Task: estimate the N12 result for Zr6PdSe2 in P-62m.
Answer: ΔHf -0.7 eV/atom

Task: estimate the DFT (PBEsol) result for Hg2Ga3AlIn2 in Immm.
Answer: lowest zone-center optical phonon frequency (negative if imaginary) 11.14 cm⁻¹

Task: estimate the DFT (r2SCAN) result for Sc4Co2NiZn in R-3m (+1.5% uniaxial strain along [1-100]).
Answer: theoretical VBM–CBM gap 0.0 eV

Q: What does SCAN+rVV10 give for HfZrVS6 in R3?
A: The magnetic moment per atom is 0.1 μB per atom.

Q: What does DFT (PBEsol) give for cubic OsMoTa2 in Fm-3m, no. 225?
A: The average volume per atom is 16 Å^3/atom.

Q: What does DFT (PBEsol) give for monoclinic Al7Co2Mn2 in C2/m, no. 12 ((001) biaxial strain, ε = -2%)?
A: The average volume per atom is 13 Å^3/atom.

Q: What does DFT (PBEsol) give for monoclinic W5Al in C2/m, no. 12?
A: The bulk modulus B0 is 273 GPa.

Task: estimate the DFT (PBEsol) result for orthorhombic Sc4C in Cmce, no. 64.
Answer: average volume per atom 20 Å^3/atom

Task: estimate the hybrid DFT (HSE06) result for orthorhombic InCd2NaS4 in Pmm2, no. 25.
Answer: median photon energy of the optical transitions 6.571 eV

Task: estimate the PET-OMat-S (machine-learned potential) result for rhombohedral Hg2Pb3Te5 in R-3m, no. 166.
Answer: lowest zone-center optical phonon frequency (negative if imaginary) -52.10 cm⁻¹

Task: estimate the DFT-LDA result for monoclinic Sn3VSe8 in P2/m, no. 10.
Answer: density of states within about 0.4 eV of the Fermi energy 0.478 states/eV per atom, spin polarisation in the vicinity of the Fermi level 27.06 % and maximum local spin moment 0.742 Bohr magnetons

Q: What does DFT (r2SCAN) give for orthorhombic In6Mg2SrBa in C222, no. 21 ((001) biaxial strain, ε = -1.5%)?
A: The density of states within about 0.2 eV of the Fermi energy is 0.286 states/eV per atom, the elastic strain energy is 3.611 meV atom⁻¹ and the average of the two in-plane principal stresses (tension taken as positive) is -1.403 GPa.

Task: estimate the DFT (PBEsol) result for orthorhombic CuY2Ge6 in Amm2, no. 38 (-2% uniaxial deformation along [010]).
Answer: average volume per atom 19 Å^3/atom

Task: estimate the DFT (PBEsol) result for rhombohedral ZrSrN2 in R-3m, no. 166.
Answer: lowest zone-center optical phonon frequency (negative if imaginary) 101.7 cm⁻¹

Task: estimate the DFT (r2SCAN) result for monoclinic AlInCu2O4 in P2/m, no. 10 ((100) biaxial strain, ε = -0.5%).
Answer: average electron effective mass 0.57 m_0

Q: What does DFT (r2SCAN) give for tetragonal SnCuAg2 in P4/mmm, no. 123?
A: The ΔHf is 0.1 eV/atom.

Q: What does DD-RSH-CAM give for rhombohedral TlZnN3O6 in R3, no. 146?
A: The theoretical lowest direct bandgap is 5.958 eV.

Task: estimate the MS1 result for orthorhombic C7Br9N in Fdd2, no. 43 (remark: doubtful).
Answer: direction-averaged hole mass mh (harmonic mean) 6.211 m_0

Q: What does GW (G₀W₀@r2SCAN) give for tetragonal Y2SO6 in I-42m, no. 121?
A: The theoretical VBM–CBM gap is 7.6 eV.

Task: estimate the EAM (force field) result for hexagonal AlPd2 in P6_3/mmc, no. 194.
Answer: Hill shear modulus 13.75 GPa, Young's modulus E in the Hill approximation 39.63 GPa, elastic constant C11 150.6 GPa, elastic constant C12 107.8 GPa, elastic constant C13 68.07 GPa and elastic constant C33 227.4 GPa

Task: estimate the DFT (PBEsol) result for tetragonal PbRe3 in P4mm, no. 99.
Answer: average volume per atom 18 Å^3/atom

Q: What does r2SCAN+D3(BJ) give for In3Te4 in R-3m (-1.6% uniaxial strain along [1-100])?
A: The lattice parameter along the a axis is 4.225 Å, the c-axis length is 41.44 Å, the ρ is 6.578 g/cm3, the average nearest-neighbor distance is 2.917 Å, the minimum first-shell coordination distance d_min of Te is 2.851 Å and the longest center-to-vertex distance in the Te coordination polyhedron is 3.220 Å.
Experimentally, unstrained In3Te4 (hR7, R-3m) has a = 4.27, c = 40.9 Å.

Q: What does r2SCAN+D3(BJ) give for Sn5SSe5Te4 in P3m1 (-2% biaxial strain in the (0001) plane)?
A: The density of states within about 0.4 eV of the Fermi energy is 0.262 states/eV per atom, the elastic strain energy is 7.626 meV atom⁻¹ and the average of the two in-plane principal stresses (tension taken as positive) is -2.224 GPa.

Task: estimate the PET-MAD-S 1.6 (machine-learned potential) result for orthorhombic GaBa2Se in Cmcm, no. 63 ([100], [001] shear strain component = +3%).
Answer: elastic strain energy 3.029 meV atom⁻¹ and τ_shear 0.862 GPa